DFT results

1. BaTeS3 in Pnma, (001) surface, 22.0 Å film: HSE06 calculated band gap Eg 2.82 eV
2. Sc5Bi4Se in No. 139, (110) slab, 11.7 Å film: optPBE-vdW near-Fermi-level density of states (DOS, window half-width ≈ 0.2 eV) 0.313 states/eV per atom
3. NbRu4CuAl4 in No. 38, (010) slab, 4.2 Å film: PBEsol work function φ 4.73 eV
4. TaMo in No. 139, Ti replacing Ta (Ti_Ta) (8-fold site), 1 in 16: HSE12s near-Fermi-level density of states (DOS, window half-width ≈ 0.4 eV) 0.591 states/eV per atom
5. Sc5Co2Ag in No. 69, neutral Ag on the Co site (Ag_Co), 32-atom cell, from the pure elements: HSE06 (remark: doubtful: it includes the strain energy of another functional's geometry) defect formation enthalpy ΔHf 0.00 eV
6. ZnAl3 in No. 123, (110) slab, 10.0 Å film: HSE06 (remark: doubtful: it includes the strain energy of another functional's geometry) surface energy per unit area 0.95 J/m^2
7. Sr2ZrTiO6 in No. 87, (100) slab, 5.6 Å film: HSE06 calculated minimum direct band gap 5.085 eV
8. NaFeP in No. 129, (101) slab, 16.4 Å film: optPBE-vdW magnetic moment 0.09 μB per atom